Computed values

* trigonal Hf3V8Sn (#156): DFT (r2SCAN) average volume per atom 16.4 Å3/atom
* tetragonal AgMnF4 (#109): r2SCAN+U average volume per atom 14.3 Å3/atom